DFT results

The N–Sn complex (NO–SnHf) in monoclinic HfO2 (net charge +1, at the O lattice position having 3 Hf atoms 2.04 to 2.14 Å away) was studied in r2SCAN (remark: such values missed their lab check), where its initial-state O 1s core-level binding energy shift relative to the pristine crystal for an atom 3.2 Å from the defect center equals 0.30 eV, its initial-state O 1s core-level binding energy shift relative to the pristine crystal for an atom 3.3 Å from the defect center equals 0.10 eV, its initial-state O 1s core-level binding energy shift relative to the pristine crystal, averaged over 2 atoms at 3.6 Å from the defect center (lower value of 2 inequivalent site types at that distance) equals 0.16 eV, its O 1s BE shift vs. defect-free bulk in the initial-state approximation (single atom 3.6 Å from the defect centre, higher-valued of 2 environments at this distance) equals 0.35 eV, its initial-state O 1s core-level binding energy shift relative to the pristine crystal for an atom 3.7 Å from the defect center equals 0.25 eV and its initial-state O 1s core-level binding energy shift relative to the pristine crystal for an atom 4.0 Å from the defect center equals 0.50 eV.
the aqueous cleavage of the Si-Ge bond of Si(OH)2-Ge on an edge of a ten-atom cage cut from silicon and capped with H, as on a (100) face, with Si elsewhere (a cluster model of SiGe) by F⁻ (associative pathway, 3 additional explicit waters, etchant concentration 1 mol/L) was studied in r2SCAN-D4/SMD//B3LYP-D4 (remark: this method missed its lab check), where its ΔG(separated reactants → product complex) at 25 °C equals -52.5 kJ/mol.
An O atom (of a hydroxyl; neighbours Ga at 1.89 Å (which has 4 O), Ga at 1.92 Å (4 O); H at 0.973 Å; 0.97 Å from the defect) at interstitial H (charge +1; as a hydroxyl; nearest metals Ga at 2.4 Å, Ga at 2.5 Å, Ga at 2.7 Å, Ga at 3.0 Å and Ga at 3.5 Å) in a-Ga2O3 was studied in HSE06 on r2SCAN geometries (remark: such values missed their lab check; a learned potential made the glass; includes a lasting rearrangement of the glass; the sign means little, as η is near 1), where its C_Q(¹⁷O) equals 7.42 MHz and its asymmetry η_Q of the quadrupole coupling tensor equals 0.83.
the reaction Al(CH3)* → Al* + CH3* on Al-terminated γ-TiAl(110) precovered with 15.3 Al per nm² (surface cell area 1.37 nm²) was studied in r2SCAN+rVV10//rev-vdW-DF2 (remark: this method puts whole depositions too far uphill; the slab's lower magnetic state isn't used), where its energy of reaction with all species adsorbed separately equals -0.05 eV.
Within DD-r2SCAN, Fe replacing Ti (FeTi) in rutile TiO2 (μ_tot(q = +1) = 3 μB, μ_tot(q = 0) = 4 μB) (remark: one charge is never the lowest (negative U); the spin is unsure; depends on the cell's size; from an extrapolated curve; such barriers missed their lab check, and real ones can be far lower) is found to have a height of the crossing point above the initial-state minimum in the configuration coordinate diagram, electron capture at q = +1 of 0.79 eV and a non-radiative electron-capture barrier by Marcus theory, starting from charge state +1 of 0.82 eV.
O-deficient orthorhombic Pca2_1 ZrO2 with uncompensated vacancies on 3.12% of the O sites ((111) film at 0% biaxial strain, Zr32O62 cell, lowest unconstrained path found for polarization reversal in 32 formula units) was studied in LDA (remark: not checked against measurements; a path that begins at a vacancy wasn't tried), where its energy barrier to polarisation reversal, ΔE_b equals 41.6 meV per formula unit.
Within r2SCAN on HSE06 geometries, the C–O complex (CN–ON) in wurtzite AlN (P63mc) (charge -1, spin 1/2, about Cs symmetry, nucleus: N with 4 Al at 1.87 to 1.90 Å, 1.9 Å from the atom with the most spin, mean of 2 alike) (remark: this charge is never the stable one) is found to have a spin-up minus spin-down electron count in the atom's Voronoi cell of 0.052 electrons.
Within r2SCAN+rVV10, the etch step *OH + *OH → *O + H2O(g) (H2O forming from OH and a neighbouring OH; once the site has reacted with 2 HBr) on bare (0001) surface of hexagonal La2O3 (1.20 nm² surface cell) (remark: not checked against measurements; the initial surface may have a lower form; the product is barely a minimum) is found to have a ΔE (adsorbed products, before desorption) of 1.11 eV.
Within DD-PBE0 on HSE06 geometries, the B–N complex (BMg–NO) in rock-salt MgO (charge -1, spin 1/2, about Cs symmetry, nucleus: O with 1 B at 1.50 Å and 5 Mg at 2.10 to 2.35 Å, 1.5 Å from the atom with the most spin) (remark: this charge is never the stable one) is found to have a Fermi contact hyperfine coupling a_iso of ¹⁷O of -92.6 MHz, a ¹⁷O anisotropic hfi parameter (A∥ − a)/2 of -8.02 MHz, a ¹⁷O NQCC of -3.89 MHz and a spin-up minus spin-down electron count in the atom's Voronoi cell of 0.055 electrons.
H-doped MgZnO2 (Pmc2₁) with 1.56% of the O sites replaced by H (6.6×10²⁰ cm⁻³) (ordered alloy, periodic array of neutral dopants, site beside 2 Mg and 2 Zn, at the undoped r2SCAN lattice, site symmetry m, no spin-orbit coupling) was studied in LAK on r2SCAN geometries (remark: the same calculation in HSE06 missed its lab check; another form is close in energy, and other methods may prefer it), where its m*_opt (electrons) equals 0.511 m_0 and its bare free-carrier plasmon energy equals 1.34 eV.
gaseous Al(CH3)(NH2)Cl was studied in ωB97X-D3(BJ), where its permanent dipole moment equals 2.40 D.
an unsupported 6-cation-layer Hf0.5Zr0.5O2 (111) slab cleaved from the monoclinic P21/c phase (Hf and Zr on alternating cation planes, unpassivated surfaces, 2 La_Hf and 1 V_O per 49 Å² supercell, dopants in the first (outermost) cation layer) was studied in PBEsol on r2SCAN+rVV10 geometries (remark: not checked against measurements), where its solution energy (hexagonal La2O3 consumed, monoclinic HfO2 formed) equals -0.751 eV per La and its Δ(E_vac,near − E_vac,far) on doping (faces near to and far from the dopants) equals -0.58 eV.
Within r2SCAN+rVV10, the band of the symmetric C-H stretch of CH3 bonded to O (3 modes per cell) at the reacting site after the step Si-H* + Hf(OMe)4 → Si-Hf(OMe)3* + MeOH on Si(100)-(2×1), with one H on each dimer atom (1.2 nm² cell) (remark: the product may have lower forms) is found to have an intensity-weighted average harmonic wavenumber of 2982 1/cm, an anharmonic frequency (Morse estimate) of 2848 1/cm and a harmonic wavenumber ν̃ of the deuterated analogue (D instead of H) of 2134 1/cm.
BHN(C(CH3)(NCH3))(CH3)* + H* formation from BH2N(C(CH3)(NCH3))(CH3)* on a (10-15)-oriented Ru surface was studied in harmonic transition-state theory on optB88-vdW//rev-vdW-DF2 (remark: the same calculation in rev-vdW-DF2 missed its lab check on barriers; a lower, chelated state may have been missed), where its log₁₀ of the forward rate constant k_f (s⁻¹) at 200 °C equals 11.8, its log₁₀ of the forward rate constant k_f (s⁻¹) at 300 °C equals 12.0 and its log₁₀ of the forward rate constant k_f (s⁻¹) at 400 °C equals 12.2.
Within r2SCAN with a full core hole, an O atom (neighbours Ga at 1.82 Å (which has 4 O), Zn at 1.94 Å (4 O), Zn at 1.96 Å (4 O)) in amorphous Ga-Zn-O with Ga:Zn = 1:2 (undefected host, quenched structure no. 4, broadening width 1 eV, energies corrected to reproduce the experimental peak in ZnO) (remark: such values missed their lab check; a learned potential made the glass) is found to have an O K-edge absorption onset at a cross section of 0.25 Mb of 531.89 eV, a normalized first moment of the O K-edge XAS spectrum over 528–548 eV of 538.65 eV, an O K-edge XAS peak position (1st of 3 peaks) of 534.2 eV, an O K-edge XAS peak position (peak 2 of 3) of 538.8 eV and an O K-edge XANES peak position (peak 3 of 3) of 542.0 eV.
Within LC-ωPBE-D3(BJ)/SMD//B3LYP-D4, the aqueous oxidation of the Si(OH)2-Si back bond at an edge site of an H-capped Si10 cluster modelling silicon (100), by H2O2 with NH3 (stepwise oxidation by 1 molar preassociated etchant with 3 added explicit waters) (remark: this method missed its lab check) is found to have a Gibbs free energy of the reactant complex relative to the separated reactants at 25 °C of 11.0 kJ/mol, a Gibbs free energy of the first transition state (Si-O bond formation) relative to the separated reactants at 25 °C of 50.5 kJ/mol, a ΔG(INT) vs. separated reactants (adduct, 25 °C) of 31.9 kJ/mol, a Gibbs free energy change from the separate reactants to transition state 2 (Si–O bond formation, Si–Si and O–O bond rupture, H transfer) at 25 °C of 65.8 kJ/mol and a ΔG(separated reactants → product complex) at 25 °C of -496.1 kJ/mol.
The band of the C-C stretch of CH bonded to two C and Ru (mixed with the bend of CH bonded to two C and Ru; the 2nd highest in wavenumber of 4 such; 5 modes per cell) at the reacting site after the step Ru(EtCp)2 → C14H17Ru* + H* (Ru(EtCp)2 dissociates at a C-H bond of an ethyl's CH3) on O/Ir(111) at θ = 1/4 ML, fcc hollow sites, (2×2) (cell area 1.0 nm²) was studied in PBEsol (remark: such values missed their lab check in r2SCAN+rVV10; the product may have lower forms), where its intensity-weighted average harmonic wavenumber equals 1368 1/cm.
Within HSE06+D3(BJ)//r2SCAN+rVV10, an individual Y atom on an uncovered GaN(10-10) substrate (remark: the same calculation in r2SCAN+rVV10 missed its lab check on metal adatoms; the adatom is metastable, as it's lower once it enters or rearranges the surface) is found to have an adatom adsorption energy, E_ads = E(slab+atom) − E(slab) − E(atom) of -4.910 eV.
an intermediate of the gas-phase ligand exchange B(CH2CH3)2(CH3) + Zn(C2H5)2 → B(CH2CH3)3 + Zn(C2H5)(CH3) (singlet, with both the old and the new bonds) was studied in ωB97X-D3(BJ), where its boron–carbon distance for the bond that the reaction cleaves equals 1.74 Å, its Mayer bond index of the B-C bond that the reaction cleaves equals 0.96, its zinc–carbon distance for the bond that the reaction cleaves equals 2.33 Å, its Mayer bond index of the Zn-C bond that the reaction cleaves equals 0.18, its B–C distance (bond formed in the reaction) equals 1.70 Å and its Mayer bond index of the B-C bond that the reaction creates equals 0.97.
Fd-3m diamond containing 2.8×10²¹ cm⁻³ of substitutional Sn (1.56% of all C sites) (periodic charge-neutral doping, pristine r2SCAN lattice constants, SOC not included) was studied in HSE06 on r2SCAN geometries (remark: not checked against measurements), where its conduction band edge shift ΔE_c on doping (lowest split level) equals -0.112 eV, its fraction of conduction-band-edge spectral weight in the lowest of the split levels equals 45 %, its change in energy on doping of the second-lowest level arising from the conduction band edge splitting equals 0.028 eV and its spectral weight of the second-lowest level formed by splitting of the conduction band edge E_c equals 47 %.
Within r2SCAN ΔSCF, the Nb–vacancy complex (NbZr–VZr) in monoclinic ZrO2 (charge -3, atom: Nb with 7 O at 1.81 to 2.40 Å, part of the defect) (remark: such values missed their lab check, which had only other elements) is found to have a Nb 3d core-level shift with respect to Nb_Zr in the +1 charge state of -1.11 eV, an initial-state Nb 3d binding-energy shift with respect to the Nb_Zr defect with charge +1 of -1.23 eV and a final-state component of the Nb 3d CLS (vs. Nb_Zr with q = +1) of 0.12 eV.
Within r2SCAN ΔSCF on HSE06 geometries, an O atom (bonded to 2 Si at 1.63 to 1.98 Å and 1 Hf at 2.16 Å; 2.5 Å from the defect's centre; 0.7 Å into the amorphous SiO2 from the interface) at interstitial H (charge -1; 3.1 Å into the amorphous SiO2 from the interface) in a stack of m-phase HfO2(001) on an amorphous SiO2 layer (remark: atoms' shifts narrowly missed their lab check; one small model of the interface; includes this model's interface dipole) is found to have an O 1s XPS chemical shift from the mean line inside the monoclinic HfO2 layer of the defect-free stack of 0.73 eV.
Within r2SCAN, BaSnO3 (Pm-3m) (cubic perovskite, uniaxial tension along [111], lateral stresses relaxed) is found to have a smallest Christoffel matrix eigenvalue ρv² over all directions at 7.5% tensile strain of 74.6 GPa and a smallest Christoffel matrix eigenvalue ρv² over all directions at 10% tensile strain of 66.3 GPa.
Cr replacing Zn (CrZn) in ordered Mg0.25Zn0.75Se (P-43m) (alloy with an ordered atomic arrangement) was studied in DD-RSH-CAM (remark: less sure for a partly filled d or f shell; this method missed its lab check), where its (+1/0) donor level above the valence band equals 0.51 eV, its (+1/0) donor level below the conduction band equals 2.86 eV, its (0/−1) acceptor level above the valence band equals 3.05 eV and its (0/−1) acceptor level below the conduction band equals 0.32 eV.